Simulation summary

Rh2SnPb3 intermetallic (space group #42); LAK (remark: doubtful: it includes the strain energy of another functional's geometry); E_mix (ref. RhSn2 and RhPb2, both I4/mcm): 18.25 meV/atom